Simulation summary

With HISS, we obtain for Cr2N (P42/mnm) (remark: doubtful: it includes the strain energy of another functional's geometry) an E − E(P-31m) of 82.61 meV atom⁻¹.
Calculations on AgCu8 (C2/m) with DFT-r2SCAN yield an E − E(P-31m) of -6.13 meV atom⁻¹.